{"formula": "Au4Al4TeSe7", "sg": "No. 6", "xc": "mTASK", "theoretical VBM–CBM gap [eV]": 2.4}
{"formula": "YPd6Sb", "sg": "No. 123", "case": "-1.2% uniaxial strain along [001]", "xc": "PET-MAD-S 1.6 (machine-learned potential)", "mean atomic volume [Å³ per atom]": 17}